[r²SCAN+rVV10] Rb3Y2ScSe6 (rubidium yttrium scandium selenide) (C2/m): calculated smallest valence-to-conduction band separation at the same k-point = 2.58 eV
[hybrid DFT (HSE06)] KSrScCl6 (P-31c): calculated smallest valence-to-conduction band separation at the same k-point = 5.80 eV, calculated band gap with SOC = 5.75 eV
[hybrid DFT (HSE06)] Al2Ag2Se3S (C2): calculated smallest valence-to-conduction band separation at the same k-point = 2.50 eV, calculated band gap with SOC = 2.48 eV
[r²SCAN+rVV10] cubic BiRb3 (Fm-3m): calculated smallest valence-to-conduction band separation at the same k-point = 0.76 eV, calculated band gap with SOC = 0.22 eV